HSE03 predicts that an ordered MgS0.5Se0.5(11-20) slab (space group R-3m) (9.4 Å slab) has a computed band gap of 1.76 eV.

GGA-PBE gives a CdZnSeTe(11-20) slab (space group P3m1) (6.5 Å slab) an ionization potential (IP) of 5.58 eV.

GGA-PBEsol gives the point defect Al_{Zn} in Zr2PtZn (space group P4mm) (Al doping level: 25%) a cell length a of 3.323 angstrom, a unit-cell parameter c of 6.609 angstrom, a ⟨d_NN⟩ (dopant site, 9-fold coordination) of 2.802 angstrom and a relative variation of the volume per atom of 0.734 %.

PW91 predicts that a slab model of the (110) surface of RhAl (rhodium aluminide) (around 8 angstroms thick, outermost aluminum swapped out for iron) has a magnetic moment of 0.96 Bohr magnetons per atom.